Relaxed structures from a DFT study of the step SnH4(g) → SnH3* + H* (at neighbouring atoms of two dimers in one row (bare Si and bare Ge)) on clean Si(001)-2×1

They can include metastable forms, forms that only their symmetry keeps from distorting, and reference structures, such as a clean host or a free molecule. Many lattices were held, and may come from another functional. Learned potentials proposed many of the starting structures, and made any amorphous part.

A slab (1 Ge, 36 H, 111 Si and 1 Sn atoms), relaxed in r2SCAN+rVV10 with the first 64 atoms held:
149
Lattice="15.3748 0 0 0 15.3748 0 0 0 22" pbc="T T F"
H 1.922 0.789 4.75
H 5.766 0.789 4.75
H 9.609 0.789 4.75
H 13.453 0.789 4.75
H 1.922 3.055 4.75
H 5.766 3.055 4.75
H 9.609 3.055 4.75
H 13.453 3.055 4.75
H 1.922 4.633 4.75
H 5.766 4.633 4.75
H 9.609 4.633 4.75
H 13.453 4.633 4.75
H 1.922 6.899 4.75
H 5.766 6.899 4.75
H 9.609 6.899 4.75
H 13.453 6.899 4.75
H 1.922 8.476 4.75
H 5.766 8.476 4.75
H 9.609 8.476 4.75
H 13.453 8.476 4.75
H 1.922 10.742 4.75
H 5.766 10.742 4.75
H 9.609 10.742 4.75
H 13.453 10.742 4.75
H 1.922 12.32 4.75
H 5.766 12.32 4.75
H 9.609 12.32 4.75
H 13.453 12.32 4.75
H 1.922 14.586 4.75
H 5.766 14.586 4.75
H 9.609 14.586 4.75
H 13.453 14.586 4.75
Si 1.922 1.922 5.718
Si 5.766 1.922 5.718
Si 9.609 1.922 5.718
Si 13.453 1.922 5.718
Si 1.922 5.766 5.718
Si 5.766 5.766 5.718
Si 9.609 5.766 5.718
Si 13.453 5.766 5.718
Si 1.922 9.609 5.718
Si 5.766 9.609 5.718
Si 9.609 9.609 5.718
Si 13.453 9.609 5.718
Si 1.922 13.453 5.718
Si 5.766 13.453 5.718
Si 9.609 13.453 5.718
Si 13.453 13.453 5.718
Si 0 1.922 7.077
Si 3.844 1.922 7.077
Si 7.687 1.922 7.077
Si 11.531 1.922 7.077
Si 0 5.766 7.077
Si 3.844 5.766 7.077
Si 7.687 5.766 7.077
Si 11.531 5.766 7.077
Si 0 9.609 7.077
Si 3.844 9.609 7.077
Si 7.687 9.609 7.077
Si 11.531 9.609 7.077
Si 0 13.453 7.077
Si 3.844 13.453 7.077
Si 7.687 13.453 7.077
Si 11.531 13.453 7.077
Si 3.872 0.002 8.42
Si 7.656 0.001 8.424
Si 15.335 -0.001 8.449
Si 3.871 3.841 8.43
Si 7.651 3.846 8.44
Si 11.575 3.846 8.428
Si 15.334 3.842 8.42
Si 3.868 7.685 8.415
Si 7.656 7.688 8.418
Si 11.584 7.691 8.446
Si 15.337 7.689 8.445
Si 3.867 11.533 8.434
Si 7.657 11.526 8.445
Si 11.577 11.527 8.434
Si 15.33 11.532 8.423
Si 11.575 -0.001 8.453
Si 1.905 3.841 9.686
Si 9.624 3.844 9.698
Si 1.927 7.696 9.701
Si 9.61 7.706 9.689
Si 1.898 11.534 9.69
Si 9.631 11.527 9.71
Si 1.929 15.368 9.702
Si 9.603 15.366 9.705
Si 5.762 0.013 9.842
Si 5.76 7.671 9.83
Si 5.754 3.83 9.879
Si 13.46 3.835 9.873
Si 13.463 7.709 9.927
Si 5.756 11.54 9.875
Si 13.459 11.54 9.887
Si 13.456 15.355 9.932
Si 1.919 1.925 11.014
Si 9.609 1.924 11.027
Si 1.918 5.762 11.006
Si 9.616 5.787 11.005
Si 1.916 9.617 11.019
Si 9.605 9.596 11.049
Si 1.916 13.449 11.023
Si 9.601 13.446 11.034
Si 5.723 5.763 11.247
Si 5.725 9.579 11.218
Si 5.756 13.488 11.247
Si 5.754 1.91 11.28
Si 13.462 1.93 11.307
Si 13.485 5.75 11.285
Si 13.487 9.655 11.335
Si 13.463 13.418 11.351
Si 7.728 9.587 12.447
Si 3.74 1.806 12.542
Si 7.769 1.793 12.545
Si 11.455 5.65 12.525
Si 7.745 5.777 12.475
Si 3.73 5.871 12.536
Si 3.734 9.518 12.481
Si 3.741 13.547 12.479
Si 7.772 13.56 12.471
Si 0.117 2.023 12.558
Si 11.427 2.017 12.553
Si 0.125 5.659 12.555
Si 0.153 9.771 12.611
Si 11.44 9.794 12.598
Si 0.145 13.296 12.609
Si 11.396 13.308 12.596
Si 2.868 3.836 13.279
Si 8.676 3.799 13.271
Si 1.001 7.707 13.263
Si 10.726 7.714 13.275
Si 1 15.354 13.269
Si 10.526 15.357 13.269
Si 3.201 11.535 13.545
Si 8.376 7.689 13.675
Ge 8.21 11.555 13.708
Si 0.648 3.841 14.009
Si 10.895 3.847 13.989
Si 3.231 7.709 13.954
Si 3.229 15.347 13.958
Si 8.297 15.344 13.953
Si 0.768 11.534 14.146
Si 10.805 11.546 14.15
H 4.351 11.541 14.761
H 8.021 7.678 15.122
Sn 6.21 11.52 15.497
H 5.904 10.076 16.379
H 5.891 12.869 16.509

A slab (1 Ge, 36 H, 111 Si and 1 Sn atoms), relaxed in rev-vdW-DF2 with the first 64 atoms held:
149
Lattice="15.3748 0 0 0 15.3748 0 0 0 22" pbc="T T F"
H 1.922 0.789 4.75
H 5.766 0.789 4.75
H 9.609 0.789 4.75
H 13.453 0.789 4.75
H 1.922 3.055 4.75
H 5.766 3.055 4.75
H 9.609 3.055 4.75
H 13.453 3.055 4.75
H 1.922 4.633 4.75
H 5.766 4.633 4.75
H 9.609 4.633 4.75
H 13.453 4.633 4.75
H 1.922 6.899 4.75
H 5.766 6.899 4.75
H 9.609 6.899 4.75
H 13.453 6.899 4.75
H 1.922 8.476 4.75
H 5.766 8.476 4.75
H 9.609 8.476 4.75
H 13.453 8.476 4.75
H 1.922 10.742 4.75
H 5.766 10.742 4.75
H 9.609 10.742 4.75
H 13.453 10.742 4.75
H 1.922 12.32 4.75
H 5.766 12.32 4.75
H 9.609 12.32 4.75
H 13.453 12.32 4.75
H 1.922 14.586 4.75
H 5.766 14.586 4.75
H 9.609 14.586 4.75
H 13.453 14.586 4.75
Si 1.922 1.922 5.718
Si 5.766 1.922 5.718
Si 9.609 1.922 5.718
Si 13.453 1.922 5.718
Si 1.922 5.766 5.718
Si 5.766 5.766 5.718
Si 9.609 5.766 5.718
Si 13.453 5.766 5.718
Si 1.922 9.609 5.718
Si 5.766 9.609 5.718
Si 9.609 9.609 5.718
Si 13.453 9.609 5.718
Si 1.922 13.453 5.718
Si 5.766 13.453 5.718
Si 9.609 13.453 5.718
Si 13.453 13.453 5.718
Si 0 1.922 7.077
Si 3.844 1.922 7.077
Si 7.687 1.922 7.077
Si 11.531 1.922 7.077
Si 0 5.766 7.077
Si 3.844 5.766 7.077
Si 7.687 5.766 7.077
Si 11.531 5.766 7.077
Si 0 9.609 7.077
Si 3.844 9.609 7.077
Si 7.687 9.609 7.077
Si 11.531 9.609 7.077
Si 0 13.453 7.077
Si 3.844 13.453 7.077
Si 7.687 13.453 7.077
Si 11.531 13.453 7.077
Si 3.871 0.001 8.433
Si 7.657 0 8.437
Si 3.871 3.841 8.442
Si 11.575 3.845 8.44
Si 15.335 3.842 8.432
Si 3.867 7.686 8.428
Si 7.658 7.688 8.431
Si 3.869 11.533 8.445
Si 11.577 11.528 8.445
Si 15.33 11.532 8.434
Si 11.575 0 8.464
Si 15.334 0 8.46
Si 7.651 3.846 8.452
Si 11.584 7.691 8.457
Si 15.337 7.689 8.456
Si 7.655 11.526 8.456
Si 1.908 3.841 9.711
Si 9.623 3.842 9.723
Si 1.925 7.696 9.726
Si 9.613 7.707 9.715
Si 1.899 11.534 9.712
Si 9.63 11.529 9.731
Si 1.926 15.368 9.726
Si 9.605 15.364 9.731
Si 5.761 7.673 9.85
Si 5.762 0.012 9.862
Si 5.754 3.829 9.898
Si 13.459 3.834 9.891
Si 13.464 7.708 9.945
Si 5.755 11.541 9.897
Si 13.459 11.541 9.903
Si 13.456 15.356 9.951
Si 1.918 1.925 11.05
Si 1.917 5.762 11.042
Si 9.615 5.787 11.041
Si 9.611 1.923 11.064
Si 1.914 9.619 11.054
Si 9.604 9.601 11.083
Si 1.914 13.447 11.057
Si 9.601 13.444 11.072
Si 5.722 9.581 11.248
Si 5.753 1.908 11.306
Si 13.463 1.93 11.333
Si 13.486 5.748 11.311
Si 5.719 5.764 11.273
Si 5.754 13.488 11.277
Si 13.487 9.654 11.357
Si 13.464 13.419 11.374
Si 7.738 5.774 12.517
Si 3.734 9.512 12.526
Si 7.723 9.592 12.49
Si 3.741 13.554 12.522
Si 7.768 13.573 12.517
Si 3.745 1.796 12.585
Si 7.763 1.782 12.588
Si 0.112 2.034 12.602
Si 11.434 2.027 12.599
Si 0.119 5.646 12.601
Si 11.461 5.636 12.566
Si 3.733 5.881 12.581
Si 11.446 9.809 12.634
Si 11.405 13.3 12.638
Si 0.145 9.78 12.653
Si 0.138 13.287 12.651
Si 2.869 3.836 13.326
Si 8.679 3.793 13.322
Si 1 7.705 13.305
Si 10.736 7.714 13.319
Si 1 15.355 13.311
Si 10.527 15.359 13.313
Si 3.191 11.535 13.595
Si 8.374 7.689 13.721
Ge 8.225 11.564 13.767
Si 3.245 7.712 14.039
Si 3.244 15.344 14.043
Si 8.283 15.345 14.038
Si 0.632 3.84 14.099
Si 10.915 3.847 14.08
Si 0.744 11.534 14.231
Si 10.842 11.549 14.237
H 4.34 11.542 14.822
H 8.016 7.679 15.182
Sn 6.21 11.523 15.577
H 5.895 10.067 16.471
H 5.877 12.876 16.609

A slab (1 Ge, 36 H, 111 Si and 1 Sn atoms), relaxed in PBEsol with the first 64 atoms held:
149
Lattice="15.3748 0 0 0 15.3748 0 0 0 22" pbc="T T F"
H 1.922 0.789 4.75
H 5.766 0.789 4.75
H 9.609 0.789 4.75
H 13.453 0.789 4.75
H 1.922 3.055 4.75
H 5.766 3.055 4.75
H 9.609 3.055 4.75
H 13.453 3.055 4.75
H 1.922 4.633 4.75
H 5.766 4.633 4.75
H 9.609 4.633 4.75
H 13.453 4.633 4.75
H 1.922 6.899 4.75
H 5.766 6.899 4.75
H 9.609 6.899 4.75
H 13.453 6.899 4.75
H 1.922 8.476 4.75
H 5.766 8.476 4.75
H 9.609 8.476 4.75
H 13.453 8.476 4.75
H 1.922 10.742 4.75
H 5.766 10.742 4.75
H 9.609 10.742 4.75
H 13.453 10.742 4.75
H 1.922 12.32 4.75
H 5.766 12.32 4.75
H 9.609 12.32 4.75
H 13.453 12.32 4.75
H 1.922 14.586 4.75
H 5.766 14.586 4.75
H 9.609 14.586 4.75
H 13.453 14.586 4.75
Si 1.922 1.922 5.718
Si 5.766 1.922 5.718
Si 9.609 1.922 5.718
Si 13.453 1.922 5.718
Si 1.922 5.766 5.718
Si 5.766 5.766 5.718
Si 9.609 5.766 5.718
Si 13.453 5.766 5.718
Si 1.922 9.609 5.718
Si 5.766 9.609 5.718
Si 9.609 9.609 5.718
Si 13.453 9.609 5.718
Si 1.922 13.453 5.718
Si 5.766 13.453 5.718
Si 9.609 13.453 5.718
Si 13.453 13.453 5.718
Si 0 1.922 7.077
Si 3.844 1.922 7.077
Si 7.687 1.922 7.077
Si 11.531 1.922 7.077
Si 0 5.766 7.077
Si 3.844 5.766 7.077
Si 7.687 5.766 7.077
Si 11.531 5.766 7.077
Si 0 9.609 7.077
Si 3.844 9.609 7.077
Si 7.687 9.609 7.077
Si 11.531 9.609 7.077
Si 0 13.453 7.077
Si 3.844 13.453 7.077
Si 7.687 13.453 7.077
Si 11.531 13.453 7.077
Si 3.874 0.002 8.419
Si 7.658 0.001 8.423
Si 3.873 3.84 8.43
Si 7.649 3.846 8.44
Si 11.576 3.845 8.425
Si 15.332 3.842 8.418
Si 3.869 7.686 8.415
Si 7.657 7.688 8.416
Si 11.589 7.691 8.446
Si 15.334 7.69 8.446
Si 3.869 11.533 8.435
Si 7.656 11.526 8.446
Si 11.578 11.527 8.432
Si 15.327 11.532 8.421
Si 11.579 0 8.454
Si 15.331 -0.001 8.45
Si 1.906 3.842 9.684
Si 9.624 3.845 9.696
Si 1.926 7.695 9.703
Si 9.613 7.705 9.686
Si 1.897 11.534 9.689
Si 9.632 11.524 9.71
Si 1.928 15.37 9.702
Si 9.606 15.367 9.707
Si 5.764 0.013 9.838
Si 5.762 7.672 9.827
Si 5.754 3.829 9.879
Si 13.459 3.835 9.867
Si 13.463 7.711 9.934
Si 5.755 11.541 9.878
Si 13.458 11.54 9.882
Si 13.456 15.353 9.937
Si 1.917 1.927 11.017
Si 9.611 1.926 11.03
Si 1.916 5.761 11.009
Si 9.617 5.787 11.005
Si 1.909 9.617 11.022
Si 1.909 13.45 11.024
Si 9.606 13.447 11.035
Si 9.609 9.592 11.053
Si 5.718 5.765 11.239
Si 5.723 9.579 11.216
Si 5.756 13.49 11.245
Si 5.754 1.907 11.273
Si 13.461 1.934 11.3
Si 13.484 5.744 11.278
Si 13.485 9.662 11.334
Si 13.461 13.411 11.35
Si 7.726 9.591 12.445
Si 3.743 1.79 12.538
Si 7.765 1.774 12.542
Si 11.456 5.628 12.517
Si 7.74 5.776 12.465
Si 3.731 5.889 12.534
Si 3.733 9.496 12.48
Si 3.74 13.573 12.473
Si 7.774 13.578 12.467
Si 0.111 2.043 12.553
Si 11.432 2.039 12.552
Si 0.118 5.638 12.553
Si 0.146 9.789 12.613
Si 11.441 9.822 12.601
Si 0.139 13.278 12.611
Si 11.399 13.292 12.599
Si 2.859 3.836 13.229
Si 8.694 3.79 13.225
Si 1.003 7.705 13.208
Si 10.726 7.718 13.214
Si 1.003 15.355 13.213
Si 10.521 15.36 13.213
Si 3.184 11.538 13.496
Si 8.39 7.687 13.656
Ge 8.218 11.566 13.696
Si 0.654 3.84 14.032
Si 10.897 3.85 14.019
Si 3.216 7.709 13.975
Si 3.216 15.35 13.977
Si 8.308 15.343 13.968
Si 0.782 11.535 14.161
Si 10.783 11.551 14.168
H 4.411 11.548 14.704
H 8.064 7.668 15.125
Sn 6.214 11.534 15.476
H 5.938 10.093 16.385
H 5.923 12.892 16.496
